First-principles data

ScMo2O6 (P2_1/c) by r²SCAN+rVV10 => Young's modulus (Y) 281 GPa
CuV2O6 (P-1) by r²SCAN+U => Young's modulus (Y) 74 GPa